First-principles data

formula & case & method & remark & molecular E$_{ads}$, negative for exothermic adsorption [eV] \\
\hline
non-crystalline SiO$_{2}$ with 4.1 surface OH groups per square nanometer & (1-ethyl-1,4-cyclohexadiene)(ethylbenzene)ruthenium adsorbed, simulation cell cross-section 1.45 nm² & HSE06-D3(BJ)//r2SCAN+rVV10 & not checked against measurements; one patch of a glass that a learned potential made; the reference surface relaxed to a lower form; the slab has a lower form & -1.35 \\
bare Cu(111) surface & tetrakis(dimethylamido)hafnium adsorbed on a full inhibitor layer of 2,2,6,6-tetramethyl-3,5-heptanedione (enol) (bound by Hthd → C11H19O2* + ½ H2; 1.3 per nm²), simulation cell cross-section 1.48 nm² & r2SCAN+rVV10 & not checked against measurements; the inhibitors move aside, over an unknown barrier & -1.02 \\
bare Ru(0001) surface & methoxo(methyl)bis(methylcyclopentadienyl)hafnium adsorbed on a full inhibitor layer of ethanol (bound by EtOH → C2H5O* + ½ H2; 5.7 per nm²), less one molecule per cell,, simulation cell cross-section 1.57 nm² & r2SCAN+rVV10 & not checked against measurements & -0.70 \\
bare Mo(110) surface & MoCl5 adsorbed on a full inhibitor layer of tris(dimethylamino)(methyl)silane (bound by SiMe(NMe2)3 → SiC5H15N2* + C2H6N*; 1.3 per nm²), simulation cell cross-section 1.54 nm² & rev-vdW-DF2//r2SCAN+rVV10 & not checked against measurements; the adsorbed precursor is ionized, so this holds only at about one per cell & -1.85 \\
bare C54-TiSi2(001) & HfCl4 adsorbed on a full inhibitor layer of butylphosphonic acid (bound by BuPO3H2 → PC4H10O3* + H*; 3.8 per nm²), 1.57 nm² cell & rev-vdW-DF2//r2SCAN+rVV10 & not checked against measurements; the slab has a lower form & -1.09 \\
non-crystalline HfO$_{2}$ with 6.7 surface OH groups per square nanometer & H2O adsorbed on a full inhibitor layer of bis(dimethylamino)dimethylsilane (bound by SiMe2(NMe2)2 + H* → SiC4H12N* + C2H7N; 1.7 per nm²), simulation cell cross-section 1.19 nm² & optB88-vdW//r2SCAN+rVV10 & r2SCAN+rVV10 missed its lab check on layers' densities and losses; one patch of a glass that a learned potential made & -0.63 \\
bare W(110) surface & tetrakis(dimethylamido)hafnium adsorbed on a full inhibitor layer of butylphosphonic acid (bound by BuPO3H2 → PC4H10O3* + ½ H2; 5.4 per nm²), less one molecule per cell,, simulation cell cross-section 1.48 nm² & optB88-vdW//r2SCAN+rVV10 & not checked against measurements; the reference layer relaxed to a lower form & -0.90 \\
hydroxylated ZrO$_{2}$(-111) in the monoclinic phase, with 4.5 bridging OH/nm² & tetrakis(dimethylamido)zirconium adsorbed on a full inhibitor layer of bis(dimethylamino)dimethylsilane (bound by SiMe2(NMe2)2 + H* → SiC4H12N* + C2H7N; 2.3 per nm²), less one molecule per cell,, simulation cell cross-section 1.33 nm² & HSE06-D3(BJ)//r2SCAN+rVV10 & not checked against measurements & -2.18 \\
amorphous Si$_{3}$N$_{4}$ with surface densities of 4.3 NH$_{2}$ and 4.3 NH per nm² & (cyclopentadienyl)trimethoxohafnium adsorbed, simulation cell cross-section 1.16 nm² & r2SCAN+rVV10 & not checked against measurements; one patch of a glass that a learned potential made; the slab has a lower form & -1.32 \\
amorphous WO$_{3}$ slab with a surface OH density of 4.1 per nm², modeling the native oxide on tungsten & bis(2,4-dimethylpentadienyl)ruthenium adsorbed, simulation cell cross-section 1.46 nm² & HSE06-D3(BJ)//r2SCAN+rVV10 & not checked against measurements; one patch of a glass that a learned potential made & -1.24 \\
non-crystalline Al$_{2}$O$_{3}$ with 7.2 surface OH groups per square nanometer & dicarbonyl(methylcyclopentadienyl)(nitrosyl)molybdenum adsorbed on a full inhibitor layer of (dimethylamino)trimethylsilane (bound by SiMe3(NMe2) + H* → SiC3H9* + C2H7N; 2.7 per nm²), simulation cell cross-section 1.11 nm² & optB88-vdW//r2SCAN+rVV10 & not checked against measurements; one patch of a glass that a learned potential made; the slab has a lower form & -0.94 \\
bare Si(100), with buckled dimers (p(2×2)) & Ge2H6 adsorbed, 1.18 nm² cell & optB88-vdW//r2SCAN+rVV10 & not checked against measurements & -0.77 \\
bare TiN(100) & 1-hexene adsorbed, 1.16 nm² cell & optB88-vdW//r2SCAN+rVV10 & not checked against measurements; crowded by its periodic images & -0.86 \\
amorphous Ta$_{2}$O$_{5}$ at a coverage of 4.7 OH/nm² after conversion of one O-H* site to O-Ru(EtCp)* by Ru(EtCp)₂ with release of EtCpH & H2 adsorbed, simulation cell cross-section 1.27 nm² & r2SCAN+rVV10 & not checked against measurements; one patch of a glass that a learned potential made; the adsorbed molecule has a nearly broken bond; the slab has a lower form & -0.51 \\
amorphous TiO2 with 4.1 OH per nm², carrying the product of O-H* + MoF6 → O-MoF5* + HF (with that O pulled off the surface in the product's settled form) & H2 adsorbed, simulation cell cross-section 1.46 nm² & r2SCAN+rVV10 & not checked against measurements; one patch of a glass that a learned potential made; the precursor's own reaction is doubtful; the reference surface relaxed to a lower form & -0.03 \\